DFT results

Calculations on Co2Ag3Cu11 (space group P3m1) with DFT (PBE) (remark: doubtful: it includes the strain energy of another functional's geometry) yield a formation energy of 0.2 eV per atom.

Calculations on monoclinic ordered Sc₀.₅In₀.₂₅Ga₀.₂₅N (space group P2/m) with PET-OMat-S (machine-learned potential) yield a formation energy of -0.9 eV per atom.

With PET-OMat-S (machine-learned potential), we obtain for monoclinic VMoTe₄ (space group P2/m) a formation energy of -0.2 eV per atom.

With rev-vdW-DF2, we obtain for hexagonal MoReS₂Se₂ (space group P6̄m2) a formation energy of -0.6 eV per atom.

With DFT (PBEsol), we obtain for NbWAsP3 (space group Cm) a formation energy of -0.6 eV per atom.

With SevenNet-l3i5 (machine-learned potential), we obtain for orthorhombic Sc₂InBN₄ (space group Cmmm) a formation energy of -0.5 eV per atom.

As measured, ZrO2 (monoclinic, P21/c) has a formation enthalpy of -1094.3 kJ/mol (298 K). With DFT (PBE), we obtain for orthorhombic ZrO₂ (zirconia) (space group Pca2₁) (remark: doubtful: it includes the strain energy of another functional's geometry) a formation energy of -3.4 eV per atom.

With DFT (r2SCAN), we obtain for trigonal TaMoN (space group P3m1) (remark: doubtful: it includes the strain energy of another functional's geometry) a formation energy of -0.5 eV per atom.